DFT results

Within DFT-r2SCAN, BaAuIn2Ga (Imm2) (remark: metallic, and in good metals electrons carry most of the heat) is found to have a Pugh ratio (K/G) of 2.30, a longitudinal speed of sound of 3.26 km/s, a shear wave velocity of 1.71 km/s, an average speed of sound of 1.92 km/s, a ΘD of 192 K and a glass limit of κ_lat of 0.42 W/mK.

Within DFT-r2SCAN, BNOSr (P2_1/c) is found to have a Pugh ratio (K/G) of 2.13, a longitudinal speed of sound of 5.75 km/s, a shear wave velocity of 3.09 km/s, an average speed of sound of 3.45 km/s, a ΘD of 440 K and a glass limit of κ_lat of 1.2 W/mK.

FO5V3 (Pc) was studied in r2SCAN+U, where its Pugh ratio (K/G) equals 2.07, its longitudinal speed of sound equals 8.66 km/s, its shear wave velocity equals 4.70 km/s, its average speed of sound equals 5.24 km/s, its ΘD equals 719 K and its glass limit of κ_lat equals 2.1 W/mK.

AgAu6Ge (P4/mmm) was studied in DFT-r2SCAN (remark: metallic, and in good metals electrons carry most of the heat), where its Pugh ratio (K/G) equals 18.0, its longitudinal speed of sound equals 2.96 km/s, its shear wave velocity equals 0.67 km/s, its average speed of sound equals 0.77 km/s, its ΘD equals 88 K and its glass limit of κ_lat equals 0.35 W/mK.

Within DFT-r2SCAN, intermetallic ScMn5Ga7 (Imm2) (remark: metallic, and in good metals electrons carry most of the heat) is found to have a Pugh ratio (K/G) of 1.65, a longitudinal speed of sound of 4.60 km/s, a shear wave velocity of 2.66 km/s, an average speed of sound of 2.95 km/s, a ΘD of 354 K and a glass limit of κ_lat of 0.89 W/mK.

Within DFT-r2SCAN, intermetallic Ba3GaAlSn2 (Imm2) (remark: metallic, and in good metals electrons carry most of the heat) is found to have a Pugh ratio (K/G) of 1.51, a longitudinal speed of sound of 3.57 km/s, a shear wave velocity of 2.11 km/s, an average speed of sound of 2.34 km/s, a ΘD of 212 K and a glass limit of κ_lat of 0.40 W/mK.

Within DFT-r2SCAN, lanthanum ruthenium silicide (La2RuSi3) (Fmmm) (remark: metallic, and in good metals electrons carry most of the heat) is found to have a Pugh ratio (K/G) of 2.25, a longitudinal speed of sound of 5.07 km/s, a shear wave velocity of 2.68 km/s, an average speed of sound of 2.99 km/s, a ΘD of 319 K and a glass limit of κ_lat of 0.74 W/mK.

intermetallic Sc3Ti (P6_3/mmc) was studied in DFT-r2SCAN (remark: metallic, and in good metals electrons carry most of the heat), where its Pugh ratio (K/G) equals 1.95, its longitudinal speed of sound equals 5.62 km/s, its shear wave velocity equals 3.10 km/s, its average speed of sound equals 3.45 km/s, its ΘD equals 362 K and its glass limit of κ_lat equals 0.81 W/mK.